CrIrTe (Cmcm) was studied in MN12-SX, where its computed band gap equals 0.00 eV. Within LDA, rhombohedral YInSe3 (R3m, rhombohedral) is found to have a volume per atom of 26.8 A^3/atom. Within DD-r2SCANH, hexagonal PbZnOTe (P6_3mc, hexagonal) is found to have a computed band gap of 1.97 eV. Within r2SCAN, NaAgBaFeV2O8 (P3m1) (-1% biaxial strain in the (0001) plane) is found to have a volume per atom of 12.8 A^3/atom. Within r2SCAN, cubic LaIr3B (Pm-3m, cubic) is found to have a reflectivity at 589 nm of 47.01 %, a 589 nm refractive index of 4.041, an imaginary part of the refractive index at 589 nm of 2.257, a 193 nm refractive index of 1.704 and an imaginary part of the refractive index at 193 nm of 2.729. Within MACE-MPA-0+D3(BJ) (machine-learned potential), trigonal Hg3Zn3Se4Te2 (P3m1, trigonal) (uniaxially strained by -4.5% along [0001]) is found to have a volume per atom of 27.5 A^3/atom. Within PBEsol, tetragonal Na3CrO8 (I-42m, tetragonal) is found to have a formation enthalpy of -1.17 eV/atom. rhombohedral NaGaTe2 (R-3m, rhombohedral) (at the lattice parameters of NaScTe2) was studied in LDA, where its computed band gap equals 0.00 eV. orthorhombic FeCo2Pt5 (Cmmm, orthorhombic) was studied in PBEsol, where its volume per atom equals 13.6 A^3/atom. NiAs-type ZrTe was studied in HSE06, where its density of states within about 0.2 eV of the Fermi energy equals 0.240 states/eV per atom and its energy difference ΔE with respect to the P-6m2 phase equals 90.07 meV atom⁻¹. Within PBEsol, tetragonal HfZrIr2Co2Tl2 (P-4m2, tetragonal) is found to have a frequency of the lowest Γ-point optical mode (negative values denote imaginary frequencies) of 50.25 1/cm. monoclinic Ba3Ga4Ge2 (C2/m, monoclinic) ((001)-plane biaxial strain: +0.75%) was studied in r2SCAN, where its a-axis length equals 12.81 Å, its cell length b equals 4.404 Å, its length of lattice vector c equals 9.074 Å, its calculated density equals 5.427 g/cm³, its ⟨dNN⟩ equals 2.853 Å and its εzz (z normal to the (001) plane) equals -0.367 %.